DFT results

1. Ir<sub>5</sub>PtS<sub>8</sub> (space group F-43m, No. 216): r²SCAN ⟨q<sub>Bader</sub>⟩(Pt) 0.14 e, ⟨q<sub>Bader</sub>⟩(Ir) 0.53 e, ⟨q<sub>Bader</sub>⟩(S) -0.35 e
2. Ni<sub>12</sub>Ti<sub>2</sub>P<sub>7</sub> (space group P-6, No. 174): r²SCAN ⟨q<sub>Bader</sub>⟩(Ti) 1.50 e, ⟨q<sub>Bader</sub>⟩(Ni) 0.12 e, ⟨q<sub>Bader</sub>⟩(P) -0.64 e
3. V<sub>2</sub>Ag<sub>2</sub>O<sub>7</sub> (space group C2/m, No. 12): r²SCAN ⟨q<sub>Bader</sub>⟩(Ag) 1.12 e, ⟨q<sub>Bader</sub>⟩(V) 2.27 e, ⟨q<sub>Bader</sub>⟩(O) -0.97 e
4. C<sub>12</sub>H<sub>20</sub>CoN<sub>6</sub>O<sub>8</sub>S<sub>2</sub> (space group C2/m, No. 12): r2SCAN+rVV10 ⟨q<sub>Bader</sub>⟩(Co) 1.47 e, ⟨q<sub>Bader</sub>⟩(C) 0.40 e, ⟨q<sub>Bader</sub>⟩(O) -0.95 e, ⟨q<sub>Bader</sub>⟩(N) -0.94 e, ⟨q<sub>Bader</sub>⟩(H) 0.33 e, ⟨q<sub>Bader</sub>⟩(S) 0.15 e
5. AlZrY<sub>2</sub> (space group Imm2, No. 44): r²SCAN ⟨q<sub>Bader</sub>⟩(Y) 1.17 e, ⟨q<sub>Bader</sub>⟩(Zr) -0.52 e, ⟨q<sub>Bader</sub>⟩(Al) -1.83 e
6. Zn<sub>4</sub>LaGe<sub>3</sub> (space group P4/mmm, No. 123): r²SCAN ⟨q<sub>Bader</sub>⟩(La) 1.52 e, ⟨q<sub>Bader</sub>⟩(Zn) 0.16 e, ⟨q<sub>Bader</sub>⟩(Ge) -0.73 e
7. VInKCl<sub>6</sub> (space group P-31c, No. 163): r2SCAN+U+rVV10 ⟨q<sub>Bader</sub>⟩(K) 0.88 e, ⟨q<sub>Bader</sub>⟩(In) 1.74 e, ⟨q<sub>Bader</sub>⟩(V) 1.46 e, ⟨q<sub>Bader</sub>⟩(Cl) -0.68 e
8. Ru<sub>2</sub>GdP<sub>2</sub> (space group I4/mmm, No. 139): r²SCAN ⟨q<sub>Bader</sub>⟩(Gd) 1.62 e, ⟨q<sub>Bader</sub>⟩(Ru) -0.29 e, ⟨q<sub>Bader</sub>⟩(P) -0.52 e
9. Bi<sub>3</sub>Ba<sub>2</sub>Sb<sub>2</sub> (space group C2/m, No. 12): r2SCAN+rVV10 ⟨q<sub>Bader</sub>⟩(Ba) 1.29 e, ⟨q<sub>Bader</sub>⟩(Bi) -0.37 e, ⟨q<sub>Bader</sub>⟩(Sb) -0.74 e
10. Ag<sub>2</sub>LaCa (space group Fm-3m, No. 225): r²SCAN ⟨q<sub>Bader</sub>⟩(Ca) 1.33 e, ⟨q<sub>Bader</sub>⟩(La) 1.32 e, ⟨q<sub>Bader</sub>⟩(Ag) -1.33 e
11. Nb<sub>2</sub>Zr<sub>4</sub>Ge<sub>3</sub>C<sub>3</sub> (space group C2/c, No. 15): r²SCAN ⟨q<sub>Bader</sub>⟩(Zr) 1.67 e, ⟨q<sub>Bader</sub>⟩(Nb) 1.33 e, ⟨q<sub>Bader</sub>⟩(Ge) -1.07 e, ⟨q<sub>Bader</sub>⟩(C) -2.05 e
12. Cs2UBr5Cl (space group I4mm): r2SCAN+U ⟨q<sub>Bader</sub>⟩(Cs) 0.88 e, ⟨q<sub>Bader</sub>⟩(U) 2.27 e, ⟨q<sub>Bader</sub>⟩(Br) -0.67 e, ⟨q<sub>Bader</sub>⟩(Cl) -0.69 e